{"compound": "a regular Al-O bond near the interface of amorphous Al2O3 on bixbyite In2O3(001)", "system": "0.4 Å into the amorphous Al2O3 from interface 1, total charge 0, reaction: Al-O + H2 → Al-H + H-O", "method": "HISS + transition-state theory with a kT/h prefactor", "remark": "one path at one site in one model; the bonds that change differ from those named; not checked against measurements", "log10 k_f (k_f in s⁻¹, ZPE-corrected) at 125 °C": -4.1, "log10 k_f (k_f in s⁻¹, ZPE-corrected) at 400 °C": 3.1}
{"compound": "non-defect In-O bond near the interface of a-InGaZn4O7 covered by a-HfO2", "system": "0.7 Å into the amorphous InGaZn4O7 from interface 2, total charge 0, reaction: among the atoms of In-O + H2O, a step that breaks Zn-O, O-Hf, Hf-O, Hf-O and O-H and forms In-O, Zn-O, Hf-O and O-H", "method": "HISS + transition-state theory with a kT/h prefactor", "remark": "one path at one site in one model; a more direct path may be much lower; not checked against measurements", "log10 k_f (k_f in s⁻¹, ZPE-corrected) at 125 °C": 5.7, "log10 k_f (k_f in s⁻¹, ZPE-corrected) at 400 °C": 8.9, "decadic logarithm of the ZPVE-corrected rate constant of the reverse reaction in s⁻¹ at 125 °C": 7.8, "decadic logarithm of the ZPVE-corrected rate constant of the reverse reaction in s⁻¹ at 400 °C": 10.1}
{"compound": "SiO2 on Si0.75Ge0.25(001) strained to the silicon lattice", "system": "Si dangling bond (backed by two Si and one Ge, a model of the Pb1 centre) near the interface, 1.0 Å into the Si0.75Ge0.25 from interface 1, total charge -1, reaction: Si-H + H in a bond of the channel → bare Si + H2", "method": "HISS + transition-state theory with a kT/h prefactor", "remark": "one path at one site in one model; the bonds that change differ from those named; the reactants have a lower arrangement; the same calculation in HSE06 missed its lab check", "log10 k_f (k_f in s⁻¹, ZPE-corrected) at 125 °C": -3.7, "log10 k_f (k_f in s⁻¹, ZPE-corrected) at 400 °C": 3.3}
{"compound": "an O vacancy near the interface of amorphous HfO2 on amorphous InGa3Zn2O8", "system": "0.7 Å into the amorphous InGa3Zn2O8 from interface 2, total charge +2, reaction: H in the O vacancy + H on a nearby anion → the vacancy + H2", "method": "HSE06 + transition-state theory with a kT/h prefactor", "remark": "one path at one site in one model; the reactants have a lower arrangement; the start differs between HSE06 and r2SCAN; not checked against measurements", "log10 k_f (k_f in s⁻¹, ZPE-corrected) at 125 °C": 4.5, "log10 k_f (k_f in s⁻¹, ZPE-corrected) at 400 °C": 8.2}
{"compound": "V_O near an interface of HfO2/SiO2/Si(001)", "system": "0.8 Å into the amorphous SiO2 from interface 3, the second interface of SiO2 with HfO2, total charge +1, reaction: H in the O vacancy → the vacancy + H on a nearby anion", "method": "HISS + transition-state theory with a kT/h prefactor", "remark": "one path at one site in one model; not checked against measurements", "log10 k_f (k_f in s⁻¹, ZPE-corrected) at 125 °C": -13.1, "log10 k_f (k_f in s⁻¹, ZPE-corrected) at 400 °C": -2.3}
{"compound": "a regular In-O bond near the interface of amorphous SiO2 on amorphous InGaZnO4 (model 2)", "system": "0.4 Å into the amorphous SiO2 from interface 1, total charge 0, reaction: In-O + NH3 → In-NH2 + H-O", "method": "HISS + transition-state theory with a kT/h prefactor", "remark": "one path at one site in one model; the bonds that change differ from those named; may include a change elsewhere in the stack; not checked against measurements", "log10 k_f (k_f in s⁻¹, ZPE-corrected) at 125 °C": -26.9, "log10 k_f (k_f in s⁻¹, ZPE-corrected) at 400 °C": -10.4, "decadic logarithm of the ZPVE-corrected rate constant of the reverse reaction in s⁻¹ at 125 °C": 11.0, "decadic logarithm of the ZPVE-corrected rate constant of the reverse reaction in s⁻¹ at 400 °C": 12.0}
{"compound": "Si dangling bond back-bonded to three C atoms near the interface of SiO2 on the polar (0001) and (000-1) faces of 4H-SiC", "system": "0.8 Å into the 4H-SiC from interface 1, the Si face, (0001), of 4H-SiC against SiO2, total charge 0, reaction: Si• + H2O → Si-OH + H", "method": "HSE06 + transition-state theory with a kT/h prefactor", "remark": "one path at one site in one model; the released atom ends up bonded, not free; not checked against measurements", "log10 k_f (k_f in s⁻¹, ZPE-corrected) at 125 °C": -2.3, "log10 k_f (k_f in s⁻¹, ZPE-corrected) at 400 °C": 4.1, "decadic logarithm of the ZPVE-corrected rate constant of the reverse reaction in s⁻¹ at 125 °C": -20.6, "decadic logarithm of the ZPVE-corrected rate constant of the reverse reaction in s⁻¹ at 400 °C": -6.7}
{"compound": "O vacancy near the amorphous HfO2/amorphous InGaZnO4 interface", "system": "2.0 Å into the amorphous InGaZnO4 from interface 2, total charge +1, reaction: H in the O vacancy → the vacancy + H on a nearby anion", "method": "HSE06 + transition-state theory with a kT/h prefactor", "remark": "one path at one site in one model; the reactants have a lower arrangement; not checked against measurements", "log10 k_f (k_f in s⁻¹, ZPE-corrected) at 125 °C": -1.0, "log10 k_f (k_f in s⁻¹, ZPE-corrected) at 400 °C": 4.9}
{"compound": "SiO2 on Si0.5Ge0.5(001) strained to the silicon lattice", "system": "Si dangling bond (backed by two Si and one Ge, a model of the Pb1 centre) near the interface, 1.0 Å into the Si0.5Ge0.5 from interface 1, total charge 0, reaction: Si-H → bare Si + H in a nearby bond", "method": "HSE06 + transition-state theory with a kT/h prefactor", "remark": "one path at one site in one model; this method missed its lab check", "log10 k_f (k_f in s⁻¹, ZPE-corrected) at 125 °C": -19.8, "log10 k_f (k_f in s⁻¹, ZPE-corrected) at 400 °C": -6.2, "decadic logarithm of the ZPVE-corrected rate constant of the reverse reaction in s⁻¹ at 125 °C": 5.2, "decadic logarithm of the ZPVE-corrected rate constant of the reverse reaction in s⁻¹ at 400 °C": 8.6}
{"compound": "a Si dangling bond (backed by one Ge, one O and one Si) near the interface of HfO2/SiO2 on Si0.75Ge0.25(001) strained to Si", "system": "0.6 Å into the Si0.75Ge0.25 from interface 1, the upper (001) face of Si0.75Ge0.25 against SiO2, total charge 0, reaction: Si-H + NH3 → Si-NH2 + H2", "method": "r2SCAN+rVV10 + transition-state theory with a kT/h prefactor", "remark": "one path at one site in one model; an end point may not be fully relaxed; not checked against measurements", "log10 k_f (k_f in s⁻¹, ZPE-corrected) at 125 °C": -32.1, "log10 k_f (k_f in s⁻¹, ZPE-corrected) at 400 °C": -13.5}
{"compound": "interfacial Si dangling bond (O₂Si back-bonds) at the Si(110)/SiO2 interface", "system": "1.4 Å into the amorphous SiO2 from interface 1, total charge 0, reaction: Si-H + H2O → Si-OH + H2", "method": "HSE06 + transition-state theory with a kT/h prefactor", "remark": "one path at one site in one model; not checked against measurements", "log10 k_f (k_f in s⁻¹, ZPE-corrected) at 125 °C": -7.0, "log10 k_f (k_f in s⁻¹, ZPE-corrected) at 400 °C": 1.4}
{"compound": "an O vacancy near the interface of amorphous Al2O3 on amorphous In3GaZn2O8", "system": "2.1 Å into the amorphous Al2O3 from interface 2, total charge +2, reaction: H in the O vacancy + H on a nearby anion → the vacancy + H2", "method": "HSE06 + transition-state theory with a kT/h prefactor", "remark": "one path at one site in one model; the reactants have a lower arrangement; not checked against measurements", "log10 k_f (k_f in s⁻¹, ZPE-corrected) at 125 °C": 3.7, "log10 k_f (k_f in s⁻¹, ZPE-corrected) at 400 °C": 7.7}
{"compound": "Ge3≡Ge• dangling bond near the GeO2/Ge(001) interface", "system": "1.5 Å into the Ge from interface 2, total charge 0, reaction: Ge-H → bare Ge + H on a nearby anion", "method": "RPBE + transition-state theory with a kT/h prefactor", "remark": "one path at one site in one model; not checked against measurements", "log10 k_f (k_f in s⁻¹, ZPE-corrected) at 125 °C": 8.2, "log10 k_f (k_f in s⁻¹, ZPE-corrected) at 400 °C": 10.4}
{"compound": "Si DB with N_2O backbonding near the Si4O5N2/Si(001) interface", "system": "4.1 Å into the amorphous Si4O5N2 from interface 1, total charge 0, reaction: Si-H + HF → Si-F + H2", "method": "HSE06 + transition-state theory with a kT/h prefactor", "remark": "one path at one site in one model; an end point may not be fully relaxed; more than one step, with one saddle converged; not checked against measurements", "log10 k_f (k_f in s⁻¹, ZPE-corrected) at 125 °C": 0.1, "log10 k_f (k_f in s⁻¹, ZPE-corrected) at 400 °C": 5.6}
{"compound": "a regular O atom near the interface of amorphous HfO2 on amorphous In3GaZn2O8", "system": "5.5 Å into the amorphous HfO2 from interface 1, total charge +1, reaction: O-H → H on another O, sought towards the channel's middle", "method": "HSE06 + transition-state theory with a kT/h prefactor", "remark": "one path at one site in one model; not checked against measurements", "log10 k_f (k_f in s⁻¹, ZPE-corrected) at 125 °C": 10.8, "log10 k_f (k_f in s⁻¹, ZPE-corrected) at 400 °C": 11.9}
{"compound": "Si dangling bond with one Ge, one O and one Si neighbour near the interface of HfO2/SiO2 on (001)-oriented Si0.5Ge0.5 strained to Si", "system": "0.4 Å into the Si0.5Ge0.5 from interface 4, the lower (001) face of Si0.5Ge0.5 against SiO2, total charge +1, reaction: Si-H + H on an anion → bare Si + H2", "method": "r2SCAN + transition-state theory with a kT/h prefactor", "remark": "one path at one site in one model; the reactants have a lower arrangement; the same calculation in HSE06 missed its lab check", "log10 k_f (k_f in s⁻¹, ZPE-corrected) at 125 °C": 6.0, "log10 k_f (k_f in s⁻¹, ZPE-corrected) at 400 °C": 9.0}
{"compound": "oxygen vacancy near the interface between Al2O3 and Ga-terminated GaAs(001)", "system": "5.8 Å into the amorphous Al2O3 from interface 1, the upper cation-terminated (001) face of GaAs against Al2O3, total charge +1, reaction: H in the O vacancy → the vacancy + H on a nearby anion", "method": "HISS + transition-state theory with a kT/h prefactor", "remark": "one path at one site in one model; an end point may not be fully relaxed; not checked against measurements", "log10 k_f (k_f in s⁻¹, ZPE-corrected) at 125 °C": -17.6, "log10 k_f (k_f in s⁻¹, ZPE-corrected) at 400 °C": -4.9, "decadic logarithm of the ZPVE-corrected rate constant of the reverse reaction in s⁻¹ at 125 °C": 9.6, "decadic logarithm of the ZPVE-corrected rate constant of the reverse reaction in s⁻¹ at 400 °C": 11.2}
{"compound": "Si DB with Si_2O backbonding near the HfO2/Si(001) interface", "system": "0.6 Å into the Si from interface 2, the lower (001) face of Si against HfO2, total charge 0, reaction: Si-H → H in one of that atom's back bonds", "method": "HISS + transition-state theory with a kT/h prefactor", "remark": "one path at one site in one model; the same calculation in HSE06 missed its lab check", "log10 k_f (k_f in s⁻¹, ZPE-corrected) at 125 °C": -15.3, "log10 k_f (k_f in s⁻¹, ZPE-corrected) at 400 °C": -3.5}
{"compound": "dangling bond on an N atom bonded to two Si and one Ga, near Si3N4/polar-GaN interfaces", "system": "1.1 Å into the amorphous Si3N4 from interface 1, the Ga face, (0001), of GaN against Si3N4, total charge 0, reaction: N• + H2 → N-H + H", "method": "RPBE + transition-state theory with a kT/h prefactor", "remark": "one path at one site in one model; the released atom ends up bonded, not free; not checked against measurements", "log10 k_f (k_f in s⁻¹, ZPE-corrected) at 125 °C": 10.4, "log10 k_f (k_f in s⁻¹, ZPE-corrected) at 400 °C": 11.7}
{"compound": "O vacancy near the amorphous Al2O3/amorphous InGaZnO4 interface", "system": "0.2 Å into the amorphous InGaZnO4 from interface 1, total charge +2, reaction: H in the O vacancy + H on a nearby anion → the vacancy + H2", "method": "HISS + transition-state theory with a kT/h prefactor", "remark": "one path at one site in one model; not checked against measurements", "log10 k_f (k_f in s⁻¹, ZPE-corrected) at 125 °C": -6.8, "log10 k_f (k_f in s⁻¹, ZPE-corrected) at 400 °C": 1.5, "decadic logarithm of the ZPVE-corrected rate constant of the reverse reaction in s⁻¹ at 125 °C": 2.3, "decadic logarithm of the ZPVE-corrected rate constant of the reverse reaction in s⁻¹ at 400 °C": 6.9}
{"compound": "near-interface Ga dangling bond with three N back-bonds at SiO2 on both polar faces of Al0.25Ga0.75N", "system": "0.6 Å into the Al0.25Ga0.75N from interface 1, the metal face, (0001), of Al0.25Ga0.75N against SiO2, total charge 0, reaction: Ga• + H2O → Ga-OH + H", "method": "r2SCAN + transition-state theory with a kT/h prefactor", "remark": "one path at one site in one model; the released atom ends up bonded, not free; may include a change elsewhere in the stack; the reactants have a lower arrangement; not checked against measurements", "log10 k_f (k_f in s⁻¹, ZPE-corrected) at 125 °C": -4.3, "log10 k_f (k_f in s⁻¹, ZPE-corrected) at 400 °C": 2.9}